DFT results

[transition-state theory on rev-vdW-DF2//r2SCAN+rVV10] bare Mo(110) slab, Si(NCO)4 adsorbed, supercell area 1.12 nm², p_gas = 10 Pa (remark: this method missed its lab check on desorption): log10 θ_eq of the intact molecule at 250 °C, neglecting reactions = 0.0
[transition-state theory on rev-vdW-DF2//r2SCAN+rVV10] a-Si3N4 with 4.3 NH2/nm² and 4.3 NH/nm², (ethylcyclopentadienyl)(pyrrolyl)ruthenium adsorbed on a full inhibitor layer of acetylacetone (enol) (bound by Hacac + NH2* → C5H7O2* + NH3; 3.4 per nm²), less one molecule per cell,, supercell area 1.16 nm², p_gas = 10 Pa (remark: not checked against measurements; one patch of a glass that a learned potential made; the slab has a lower form; with estimated vibrations): log10 θ_eq of the intact molecule at 250 °C, neglecting reactions = -8.0
[transition-state theory on optB88-vdW//r2SCAN+rVV10] amorphous Al2O3 with 7.2 OH/nm², bis(ethylbenzene)molybdenum adsorbed on a full inhibitor layer of butylphosphonic acid (bound by BuPO3H2 + OH* → PC4H10O3* + H2O; 5.4 per nm²), less one molecule per cell,, supercell area 1.11 nm², p_gas = 10 Pa (remark: not checked against measurements; crowded by its periodic images; one patch of a glass that a learned potential made; the reference layer relaxed to a lower form; the slab has a lower form; with estimated vibrations): log10 θ_eq of the intact molecule at 250 °C, neglecting reactions = -3.1
[transition-state theory on HSE06-D3(BJ)//r2SCAN+rVV10] amorphous SiO2 with 4.1 OH/nm², HCOOH adsorbed, supercell area 1.45 nm², p_gas = 10 Pa (remark: not checked against measurements; one patch of a glass that a learned potential made; the slab has a lower form): log10 θ_eq of the intact molecule at 250 °C, neglecting reactions = -5.1
[transition-state theory on optB88-vdW//r2SCAN+rVV10] TiN(100) (clean surface), dicarbonyl(methylcyclopentadienyl)(nitrosyl)molybdenum adsorbed on a full inhibitor layer of acetylacetone (enol) (bound by Hacac → C5H7O2* + ½ H2; 3.4 per nm²), supercell area 1.78 nm², p_gas = 10 Pa (remark: not checked against measurements; its electronic state is in doubt; with estimated vibrations): log10 θ_eq of the intact molecule at 250 °C, neglecting reactions = -8.3
[transition-state theory on r2SCAN+rVV10] bare W(110) slab, trimethylaluminium adsorbed on a full inhibitor layer of butanethiol (bound by BuSH → C4H9* + S* + ½ H2; 2.7 per nm²), supercell area 1.48 nm², p_gas = 10 Pa (remark: not checked against measurements; with estimated vibrations): log10 θ_eq of the intact molecule at 250 °C, neglecting reactions = -5.5
[transition-state theory on optB88-vdW//r2SCAN+rVV10] bare Cu(111) slab, tricarbonyl(2,3-dimethylbutadiene)ruthenium adsorbed on a full inhibitor layer of acetylacetone (enol) (bound by Hacac → C5H7O2* + ½ H2; 2.7 per nm²), supercell area 1.48 nm², p_gas = 10 Pa (remark: not checked against measurements; the inhibitors move aside, over an unknown barrier; with estimated vibrations): log10 θ_eq of the intact molecule at 250 °C, neglecting reactions = -8.9
[transition-state theory on optB88-vdW//r2SCAN+rVV10] bare Ru(0001), bis(ethylcyclopentadienyl)ruthenium adsorbed on a full inhibitor layer of butanethiol (bound by BuSH → C4H9S* + ½ H2; 5.7 per nm²), less one molecule per cell,, 1.57 nm² cell, gas at 10 Pa (remark: not checked against measurements; with estimated vibrations): log10 θ_eq of the intact molecule at 250 °C, neglecting reactions = -6.3
[transition-state theory on r2SCAN+rVV10] Si(100)-(2×1), with one H on each dimer atom, bis(ethylcyclopentadienyl)ruthenium adsorbed on a full inhibitor layer of butylphosphonic acid (bound by BuPO3H2 + H* → PC4H10O3* + H2; 5.1 per nm²), 1.18 nm² cell, gas at 10 Pa (remark: not checked against measurements; with estimated vibrations): log10 θ_eq of the intact molecule at 250 °C, neglecting reactions = -9.3
[transition-state theory on optB88-vdW//r2SCAN+rVV10] bare WC(0001), ending in W, (dimethylamino)trimethylsilane adsorbed, 0.88 nm² cell, gas at 10 Pa (remark: not checked against measurements; a lower, reacted state exists): log10 θ_eq of the intact molecule at 250 °C, neglecting reactions = -3.9
[transition-state theory on r2SCAN+rVV10] amorphous HfO2 with 6.7 OH/nm², tetrakis(dimethylamido)hafnium adsorbed on a full inhibitor layer of 3-hexyne (bound by hexyne + H* → C6H11*; 2.5 per nm²), less one molecule per cell,, supercell area 1.19 nm², p_gas = 10 Pa (remark: not checked against measurements; one patch of a glass that a learned potential made; with estimated vibrations): log10 θ_eq of the intact molecule at 250 °C, neglecting reactions = -6.2
[transition-state theory on optB88-vdW//r2SCAN+rVV10] amorphous Si2N2O with 1.7 NH2, 3.4 OH and 3.4 NH per nm², MoF6 adsorbed, 1.18 nm² cell, gas at 10 Pa (remark: not checked against measurements; includes a surface proton's move; one patch of a glass that a learned potential made; the slab has a lower form): log10 θ_eq of the intact molecule at 250 °C, neglecting reactions = -4.0
[transition-state theory on ωB97M-V//r2SCAN+rVV10] amorphous WO3 with 4.1 OH per nm² (a model of tungsten's native oxide), MoO2Cl2 adsorbed on a full inhibitor layer of acetic acid (bound by AcOH + OH* → C2H3O2* + H2O; 3.4 per nm²), 1.46 nm² cell, gas at 10 Pa (remark: not checked against measurements; one patch of a glass that a learned potential made; with estimated vibrations): log10 θ_eq of the intact molecule at 400 °C, neglecting reactions = -7.3
[transition-state theory on HSE06-D3(BJ)//r2SCAN+rVV10] AlN(0001) with 3/4 ML NH2 and 1/4 ML NH3 on the top-layer Al atoms, bis(dimethylamino)dimethylsilane adsorbed, supercell area 1.00 nm², p_gas = 10 Pa (remark: not checked against measurements; the polar slab has an unscreened field): log10 θ_eq of the intact molecule at 250 °C, neglecting reactions = -8.7
[transition-state theory on r2SCAN+rVV10] hydroxylated monoclinic ZrO2(-111), with 4.5 bridging OH per nm², carrying the product of O-H* + Ru(EtCp)2 → O-Ru(EtCp)* + EtCpH, H2 adsorbed, 1.33 nm² cell, gas at 10 Pa (remark: not checked against measurements; the precursor's own reaction is doubtful): log10 θ_eq of the intact molecule at 250 °C, neglecting reactions = -9.3
[transition-state theory on HSE06-D3(BJ)//r2SCAN+rVV10] Ge(100)-(2×1), with one H on each dimer atom, (dimethylamino)trimethylsilane adsorbed, 1.28 nm² cell, gas at 10 Pa (remark: not checked against measurements): log10 θ_eq of the intact molecule at 250 °C, neglecting reactions = -7.8
[transition-state theory on rev-vdW-DF2//r2SCAN+rVV10] clean C54-TiSi2(001), HfCl4 adsorbed on a full inhibitor layer of aniline (bound by aniline → C6H6N* + H*; 4.5 per nm²), supercell area 1.57 nm², p_gas = 10 Pa (remark: not checked against measurements; the slab has a lower form; with estimated vibrations): log10 θ_eq of the intact molecule at 250 °C, neglecting reactions = -11.7